First-principles data

compound & system & theory & remark & number of contacts per unit area between film F and electrode Al atoms [per nm²] & d$_{min}$(F_film–Al_electrode) [angstrom] & average F–Al contact length (F in the film, Al in the electrode) [angstrom] & number of contacts per unit area between film O and electrode Al atoms [per nm²] & d$_{min}$(O_film–Al_electrode) [angstrom] & average O–Al contact length (O in the film, Al in the electrode) [angstrom] \\
\hline
a shorted capacitor of polar (Pca21) Hf0.5Zr0.5O2 (001) between RuAl(110) electrodes & 8 cation planes thick, ordered alloy, CsCl-type RuAl strained to fit the film, abrupt single-domain model, polarization counted from cubic fluorite, with 1/2 O removed and 1/2 F added for each outermost cation at its top interface, polarized away from the top interface, at the interface that the polarization points away from & r2SCAN+rVV10 & not checked against measurements & 3.8 & 1.81 & 1.85 & 2.5 & 1.83 & 1.84 \\